Calculated properties

Q: What does DFT-LDA give for the tetragonal CoHf₂N₂ (001) surface (No. 139) (thickness t = 17.4 Å)?
A: The electron work function is 3.18 eV.